Calculated properties

Formula & Case & Functional & Remark & Result \\
\hline
the reaction SiHCl3* → SiHCl2* + Cl* on Mo(321) & - & harmonic transition-state theory on r2SCAN+rVV10//rev-vdW-DF2 & the same calculation in rev-vdW-DF2 missed its lab check on barriers; it probably has a faster way to split; the saddle is mainly another motion than the bond's breaking; further bonds break past the saddle & log10(k_1/s⁻¹), forward step, T = 200 °C 10.0; log10(k_1/s⁻¹), forward step, T = 300 °C 10.5; log10(k_1/s⁻¹), forward step, T = 400 °C 10.8; log10 of the reverse rate coefficient in s⁻¹ per surface site at 300 °C, for unit coverages of the reacting species -23.4; log10 of the reactive uptake coefficient per gas-surface collision at T = 300 °C 0.0 \\
scission of surface-bound Ru(CO)4 into surface-bound Ru(CO)3 and CO on Ru(0001) predosed with O to 7.9 atoms/nm² & supercell area of 1.02 nm² & harmonic transition-state theory on optB88-vdW//rev-vdW-DF2 & the same calculation in rev-vdW-DF2 missed its lab check on clean surfaces' barriers & log10(k_1/s⁻¹), forward step, T = 200 °C 11.2; log10(k_1/s⁻¹), forward step, T = 300 °C 11.5; log10(k_1/s⁻¹), forward step, T = 400 °C 11.7; log10 of the reverse rate coefficient in s⁻¹ per surface site at 300 °C, for unit coverages of the reacting species 9.4; log10(s_r) at 300 °C, with s_r the reactive sticking coefficient without blocking by the layer 0.0 \\